Computed values

Formula, Symmetry, Method, Volume per atom [A^3/atom]
LaNiZnSi, Cmmm, MACE-MPA-0 (machine-learned potential), 19
Si4GeC3, P-43m, PET-OMat-S (machine-learned potential), 13
Si3Ge5, P-43m, PBE, 23
MoSeTe, P63mc, rev-vdW-DF2, 23
MgGeN2, P3m1, PET-OMAD-S (machine-learned potential), 12
HfZrS4, P2/m, MACE-MPA-0+D3(BJ) (machine-learned potential), 22
Nb2CTe, Imm2, PET-OMAD-S (machine-learned potential), 16
In2Ga2AlPAs4, Cm, PBEsol, 24
Hf2ZrSnO8, Pm, PBE, 12
Sn3ZnO4, Pm-3m, MACE-MPA-0 (machine-learned potential), 16
Pb4S3Te, C2/m, MACE-MPA-0 (machine-learned potential), 29
MgNiO2, P4/mmm, PET-OMat-S (machine-learned potential), 10